Simulation summary

SevenNet-0 (machine-learned potential) run on SrCaAuAl (Amm2) finished: bulk modulus B0 = 25 GPa